First-principles data

r2SCAN molecular dynamics predicts that the recoil ejection of Cl from the surface of (111) face of silicon with every top atom singly terminated by hydrogen and a subsequent HCl loading of 3.5 nm⁻² (kick along the outward normal to the Cl atom, which has 1 Cl-Si bond to the surface and is outermost, 1.15 nm² cell at 0 K, one trajectory after a recoil of 4.271 eV, the departing fragment being the kicked atoms with any ligands that hung on them, less any that have broken away) has a total on-site magnetic moment of the departing fragment's atoms at 293.94 fs of 0.12 μ_B.
rev-vdW-DF2 gives an ordered monolayer of the thiol C6H6S (R-SH → RS* + H*, R = phenyl, H* on a surface anion) on bare rutile SnO2(110) (3.11 molecules per nm², 2 per cell) (remark: sensitive to the slab's thickness) an average number of bonds to the surface of 1 per molecule and an average length of the bonds between the molecule's sulfur and surface tin of 2.53 angstrom.
HSE06 hybrid DFT predicts that Si_{Ga}–O_{P} in zinc-blende GaP (charge +1, spin 1/2, about Cs symmetry, nucleus: Ga with 3 P at 2.33 to 2.36 Å, with the most spin, mean of 2 alike) (remark: this charge is never the stable one; the isotropic part lacks core polarization) has a ⁶⁹Ga A-tensor eigenvalue of least magnitude of 529 MHz, a ⁶⁹Ga A-tensor eigenvalue of intermediate magnitude of 533 MHz and a gallium-69 hyperfine parameter along the principal axis of strongest coupling of 689 MHz.
DD-PBE0 on HSE06 geometries gives Au_{Si} in zinc-blende Si0.5Ge0.5 (an ordered alloy, charge 0, spin 1/2, about Cs symmetry, nucleus: Ge with 3 Si at 2.35 to 2.43 Å and 1 Au at 2.47 Å, 3.9 Å from the atom with the most spin) (remark: not the lowest state that a search found; the ground state is unsure; sensitive to the k-mesh) a site spin magnetisation (Voronoi-cell integration) of -0.022 electrons.
ωB97M-V//ωB97X-D3(BJ) (ωB97X-V for some structures) gives the reactant complex of the gas-phase reaction Ru(cymene) + Si(OH)3(Si(OH)3) → Ru(Si(OH)3)2(cymene) (triplet; second reactant: a molecular model of an oxygen vacancy, which is an Si-Si bond; surface modeled: silica; cymene: p-cymene) (remark: not checked against measurements) an enthalpy at 298 K with respect to the infinitely separated reactants of -90.8 kJ/mol.
r2SCAN meta-GGA gives diffusion of the pair of substitutional Mn and a vacancy on Si sites in bulk C11b MoSi2 (remark: not checked against measurements) a migration energy of 0.77 eV.
LDA on r2SCAN+rVV10 geometries predicts that the Pt(001)/BaTiO3(001)/SrRuO3(001) capacitor, listed top to bottom, with SrO-ended SrRuO3 and tetragonal P4mm BaTiO3, in short circuit (17 cation planes thick, ending in TiO2, cubic perovskite SrRuO3 and fcc Pt strained to fit the film, abrupt single-domain model, polarized away from the top interface) (remark: the same calculation in HSE06 missed its lab check; sensitive to spin; a band edge is near the Fermi level in r2SCAN+rVV10, so carriers may spill into the film) has an electron Schottky barrier height with polarization pointing away from the interface of 0.23 eV, a φ_Bn at the interface where P points from the film into the electrode of -0.03 eV, a depth of the valence-band maximum below the electrode Fermi level (P away from the interface) of 1.54 eV and a hole barrier height for polarization directed toward the interface of 1.81 eV.
DFT-LDA predicts that hexagonal Al0.67Sc0.33N (layered, basal planes fixed flat) with site occupancies of 2.08% Hf (cation) and 2.08% C (anion) (stress-free, one quasi-random Al31Sc16HfCN47 cell) (remark: the same calculation in HSE06 missed its lab check) has a theoretical E_g (counting any defect levels) of 1.13 eV.
optB86b-vdW predicts that a stack of 6 MoS2 monolayers in AbA BcB CaC BcB AbA BcB order (sites lettered from the bottom, anions in capitals) (remark: not checked against measurements) has a lattice const. (fixed to the 1L value) of 3.161 angstrom, a ΔV (top vacuum − bottom vacuum) of -59.1 mV and an out-of-plane 2D polarisation (positive upwards) of -0.523 pC/m.
LAK ΔSCF on r2SCAN geometries gives an O atom (neighbours In at 2.09 Å (which has 5 O), In at 2.14 Å (6 O), In at 2.20 Å (6 O), In at 2.31 Å (6 O)) in amorphous ternary oxide containing indium and gallium in a mole ratio of 3 to 1 (defect-free, quenched sample 8) (remark: not checked against measurements; a learned potential made the glass) a ΔE_B(O 1s) with respect to the pristine-film O average of 0.07 eV.
PBEsol at r2SCAN's lattice gives H_{i}–W_{Hf} in ordered Hf0.5Zr0.5O2 in Pc (polar orthorhombic phase, Hf and Zr in alternate (001) planes, charge -2, C1 symmetry) a bond length r(H–W) in the defect centre of 1.724 angstrom.
HSE06 hybrid DFT gives a vacancy on O's site in monoclinic O2Zr in P21/c (fourfold O site, neutral) (remark: a lower structure may have been missed; this charge state may not be the stable one) a distance of the 2 nearest-neighbour Zr atoms from the vacant lattice site of 2.16 angstrom, a d(vacancy–Zr) for the 3rd closest Zr of 2.25 angstrom, a vacancy–Zr distance (4th nearest Zr atom) of 2.28 angstrom, a distance of the 2 nearest-neighbour O atoms from the vacant lattice site of 2.52 angstrom, a d(vacancy–O) for the 3rd closest O of 2.59 angstrom and a vacancy–O distance (4th nearest O atom) of 2.61 angstrom.
r2SCAN+rVV10 predicts that the reaction H2O(g) → OH* + H* (dissociative adsorption; OH goes to the Sn atom and H to the Ge atom) at the two atoms of one dimer (bare Ge and bare Sn) on otherwise H-covered Ge(001)-2×1 (2.56 nm² cell) (remark: this method missed its lab check on barriers) has an E_a from the adsorbed state of 0.95 eV, a ΔE_TS with reactants at infinite separation as reference of 0.34 eV and an activation energy of the reverse reaction of 1.39 eV.
r2SCAN+rVV10 gives Co at the coincidence interface of Cu(111) with two sheets of 2H-MoS2 (one solute atom per 1.04 nm², matched at 19:12 surface cells, rotated by 6.6°, MoS2 strained by -0.2% and -0.2%) (remark: not checked against measurements; an idealized interface, with no sites tried inside the MoS2) an E_seg at the most favorable segregation site, relative to a substitutional site in bulk Cu (negative if bound) of -0.04 eV.
rev-vdW-DF2 predicts that solid Fe(C5H4SiMe3)2 (C5H4SiMe3 has SMILES C[Si](C)(C)c1cc[cH-]c1) (molecular crystal, space group P21/c, 2 formula units per primitive cell) (remark: this method missed its lab check on differences between like compounds) has a Δ_subE_ZPE of -4.5 kJ/mol.
RPBE//rev-vdW-DF2 gives the dissociation of adsorbed CH3CH(CH3)OH into adsorbed CH3CH(CH3)O and H on the Ir(111) surface precovered with 1.9 MeCp ligands per nm² (1.61 nm² cell) (remark: any barrier to entering the layer is left out) a saddle-point energy with respect to the gaseous reactant of 1.23 eV.